DFT results

Q: What does HSE06 give for Li2AcInSe3S [Cm, #8]?
A: The volume is 24 Å³ per atom.

Q: What does PET-OMAD-S (machine-learned potential) give for LaCuSn [F-43m]?
A: The longitudinal speed of sound in a polycrystal is 3.781 km/s, the transverse speed of sound in a polycrystal is 1.827 km/s and the elastic Debye temperature is 210.4 K.

Task: estimate the LDA result for TaNbNi [Ima2, #46] (remark: doubtful: it includes the strain energy of another functional's geometry).
Answer: formation energy -0.2 eV per atom

Task: estimate the r2SCAN+D3(BJ) result for In4AlP4As [Imm2, #44] (+3% equibiaxial strain in (010), other strain components zero).
Answer: energy relative to the unstrained cell 22.50 meV/atom and mean in-plane stress, positive in tension 4.548 GPa

Task: estimate the PBEsol result for Ti4Zn [I4/mmm, #139].
Answer: elastic constant C33 154.3 GPa, elastic constant C44 64.87 GPa, Poisson's ratio (Hill average) 0.336, longitudinal speed of sound in a polycrystal 5.698 km/s, transverse speed of sound in a polycrystal 2.834 km/s and elastic Debye temperature 375.8 K

Q: What does HSE06 give for ordered TaW0.5Mo0.5 [Fm-3m, #225]?
A: The volume is 17 Å³ per atom.

Q: What does PBEsol give for Mg2LaZn2 [I4/mmm] (-1% biaxial strain in the (110) plane) (remark: without LO-TO splitting)?
A: The highest zone-center phonon is 279 cm⁻¹.

Task: estimate the MACE-MPA-0 (machine-learned potential) result for TlK4CuO2S [P4/mmm, #123] (remark: without LO-TO splitting).
Answer: highest zone-center phonon 599 cm⁻¹

Task: estimate the LDA+U result for Cu3VO3Te [R3m, #160] (remark: without LO-TO splitting).
Answer: highest zone-center phonon 772 cm⁻¹

Q: What does HSE06 give for ordered GaP0.2As0.8 [I-4m2, #119] ((001) biaxial strain, ε = +0.8%) (remark: without LO-TO splitting)?
A: The highest zone-center phonon is 356 cm⁻¹.

Task: estimate the HSE06 result for NaBiHf2O6 [Imm2, #44] (uniaxial [001] strain of +1%).
Answer: volume 13 Å³ per atom

Task: estimate the r2SCAN result for HfNb2N [P4/nmm, #129] ((001) biaxial strain, ε = +2%) (remark: without LO-TO splitting).
Answer: highest zone-center phonon 569 cm⁻¹

Task: estimate the MACE-MPA-0 (machine-learned potential) result for V2TaNbC4 [Pmm2, #25].
Answer: volume 10 Å³ per atom

Task: estimate the vdW-DF3-opt1 result for Rb2GaScO4 [P2/m, #10] (remark: doubtful).
Answer: hole mass (harmonic mean over directions) 1.201 m_e

Task: estimate the PET-OMat-S (machine-learned potential) result for CoV [P4/mmm, #123].
Answer: volume 12 Å³ per atom

Q: What does HSE06 give for YCu4Al2 [I4/mmm, #139] (remark: doubtful: it includes the strain energy of another functional's geometry)?
A: The formation energy is -0.4 eV per atom.